{"compound": "CdSn₂As₂", "space_group": "R3̄m", "method": "BEEF-vdW", "mean atomic volume [Å³/atom]": 26.5}
{"compound": "BaSiTeO₆", "space_group": "P6̄c2", "method": "PBEsol", "minimum optical phonon frequency ω_min at the Γ point (imaginary modes negative) [cm^-1]": 59.67, "average high-frequency dielectric constant": 3.478, "directionally averaged long-wavelength refractive index": 1.865, "linear birefringence (e-ray index minus o-ray index)": -0.120}
{"compound": "tetragonal barium tungstate", "system": "+2.4% shear, axes [110] and [001]", "method": "PBEsol", "minimum optical phonon frequency ω_min at the Γ point (imaginary modes negative) [cm^-1]": 58.21}
{"compound": "As₂Se₃ (arsenic triselenide)", "space_group": "C2/m", "method": "rVV10", "calculated electronic band gap [eV]": 0.45, "expt.": "As2Se3 (amorphous): optical gap 1.76 eV (Tauc plot)"}
{"compound": "In₃AlPSb₃", "space_group": "Amm2", "system": "in the In₃AlAsSb₃ lattice", "method": "HSE12s", "calculated electronic band gap [eV]": 0.35}
{"compound": "YAlN₂", "space_group": "P3m1", "system": "-1.5% axial strain in the [11̄00] direction", "method": "r2SCAN", "average strain perpendicular to the loading direction [%]": 0.477}
{"compound": "AgCu2AsS4", "space_group": "I-42m", "method": "SCAN", "calculated Eg (direct) [eV]": 0.332}
{"compound": "Be₄HgS₅", "space_group": "R3m", "method": "GW (G0W0 from r2SCAN)", "calculated Eg (direct) [eV]": 2.280}
{"compound": "MgHg₃ZnTe₅", "space_group": "R3m", "system": "+2.4% axial strain in the [112̄0] direction", "method": "MACE-MPA-0 (machine-learned potential)", "mean atomic volume [Å³/atom]": 35.4}
{"compound": "K₃Au₃H₄F₂", "space_group": "Cm", "method": "PBEsol", "density [g/cc]": 4.943, "average nearest-neighbour interatomic distance [angstrom]": 1.906, "unit cell dimension a [angstrom]": 7.578, "length of lattice vector b [angstrom]": 12.38, "cell length c [angstrom]": 5.958, "angle β between the conventional lattice vectors a and c [°]": 115.6}
{"compound": "Li₂AuBr", "space_group": "Fm3̄m", "method": "vdW-DF-cx", "remark": "doubtful: the gap is so narrow that the bands may be inverted", "electron effective mass m* [m_0]": 0.11}
{"compound": "Pd₂PtIn₃", "space_group": "P3̄m1", "method": "r2SCAN+rVV10", "ΔEf [eV atom⁻¹]": -0.57}
{"compound": "Mg₃Zr₂", "space_group": "R3̄m", "system": "+3% biaxial strain parallel to (0001)", "method": "HSE06", "mean atomic volume [Å³/atom]": 24.7}
{"compound": "TiSTe", "space_group": "P3̄m1", "method": "HSE06", "density of states N(E) averaged over approximately EF ± 0.2 eV [states/eV per atom]": 0.362}
{"compound": "chalcopyrite cadmium silicon arsenide", "space_group": "I4̄2d", "method": "PBEsol", "remark": "doubtful: two programs disagree under PBEsol", "ΔEf [eV atom⁻¹]": -0.09, "expt.": "formation enthalpy -74.5 kJ/mol"}
{"compound": "Li2SnSTe2", "space_group": "P3m1", "method": "PBEsol", "remark": "without LO-TO splitting", "highest optical phonon frequency at Γ [cm^-1]": 282}
{"compound": "V₈Pd", "space_group": "I4/mmm", "system": "external pressure of 1.5 GPa", "method": "PET-OMAD-S (machine-learned potential)", "remark": "without LO-TO splitting", "highest optical phonon frequency at Γ [cm^-1]": 302}
{"compound": "Pb₆S₂Te₃Se", "space_group": "Cm", "method": "HSE06", "max. Γ phonon freq. (computed cell) [cm^-1]": 187.6, "mixing enthalpy with respect to P3̄m1 Pb₃STe₂ and P3̄m1 Pb₃SSe₂ [meV atom⁻¹]": 5.340}
{"compound": "BeSe (beryllium selenide)", "space_group": "P3̄m1", "method": "r2SCAN+D3(BJ)", "ΔE relative to the ZB phase [meV atom⁻¹]": 113.2}
{"compound": "α-tin", "space_group": "Fd3̄m", "method": "HSE06", "density of states N(E) averaged over approximately EF ± 0.4 eV [states/eV per atom]": 0.051}
{"compound": "BeZnB", "space_group": "F4̄3m", "method": "PBEsol", "minimum optical phonon frequency ω_min at the Γ point (imaginary modes negative) [cm^-1]": 344.8, "electron-phonon interaction constant lambda": 0.492, "mean free path of electrons at 300 K [nm]": 12.03}
{"compound": "Rb2SeCl4IBr", "space_group": "I4mm", "system": "+1.2% biaxial strain in the (110) plane", "method": "r2SCAN", "strain energy [meV atom⁻¹]": 0.616, "average in-plane stress (σxx + σyy)/2 (tensile > 0) [GPa]": 0.248}
{"compound": "InGa₄Sb₅", "space_group": "Imm2", "method": "r2SCAN", "ΔEf [eV atom⁻¹]": -0.23}
{"compound": "TiMnIrSn", "space_group": "F4̄3m", "method": "LDA", "longitudinal sound speed in the polycrystalline material [km s⁻¹]": 5.563, "polycrystalline transverse sound velocity [km s⁻¹]": 2.918, "Debye temperature ΘD from the average sound velocity [K]": 400.8}